Crystal, System, Theory, Remark, Minimum bond distance r_min(Hf–O) [Å], Longest Hf-O bond distance [Å], Distance from Hf to the nearest F atom of the adsorbate [Å], Maximum Hf–F bond distance to the adsorbate [Å]
bare m-HfO₂(001) surface, "surface Hf atom (bonded to 5 O, and to 2 F of the adsorbate; 1.1 Å below the adsorbate-free surface's top heavy atom) beside reacted NF3 (split into N (on O) and 3 × F (on Hf)), coverage 0.95 per nm²", r2SCAN+rVV10, "the surface is metastable, as it has a lower form; other products may be lower", 2.00, 2.28, 2.09, 2.19